| Formula | Space group | Case | Functional | Calculated band gap [eV] |
|---|---|---|---|---|
| MgZrRh | P4/nmm | (100) surface, 16.2 Å film | HSE12s | 0.00 |